First-principles data

1. HfZr2TiO8 (space group C222), +3% biaxial strain in the (010) plane: MACE-MPA-0 (machine-learned potential) total energy per atom referenced to zero strain 17.90 meV/atom, half-trace of the in-plane stress tensor (compression negative) 6.803 GPa
2. YPd2Al (space group P6_3/mmc), +2% biaxial strain in the (0001) plane: r2SCAN+D3(BJ) (remark: doubtful) total energy per atom referenced to zero strain 8.677 meV/atom
3. La2Ir4GeSi3 (space group P-4m2), -1.2% biaxial strain in the (001) plane: PET-OMat-S (machine-learned potential) total energy per atom referenced to zero strain 3.902 meV/atom, half-trace of the in-plane stress tensor (compression negative) -2.904 GPa
4. InNbO4 (space group P2/c), +1% biaxial strain in the (001) plane: PET-MAD-S 1.6 (machine-learned potential) total energy per atom referenced to zero strain 1.985 meV/atom, half-trace of the in-plane stress tensor (compression negative) 2.605 GPa